Simulation summary

compound & space group & case & functional & result \\
\hline
Fe5Ga (100) & #12 & 6.9 Å thick & HSE06 & DOS within ~0.2 eV of E_F 0.345 states/eV per atom; spin polarization near the Fermi level -22.26 %; maximum atom-resolved spin moment 3.140 μ_B \\
Sc5ZrP6 (010) & #12 & 16.7 Å thick & vdW-DF-cx & vacuum work function 3.67 eV \\
Ta4W3 & #166 & Ta-site Zr (next to 4 Ta and 4 W), substituted fraction x = 1/16 & GGA-PBEsol & DOS within ~0.4 eV of E_F 0.870 states/eV per atom \\
B2 PdAl & #221 & Pd-site Sn, 6.25% Sn doping & HSE06 & DOS within ~0.4 eV of E_F 0.235 states/eV per atom \\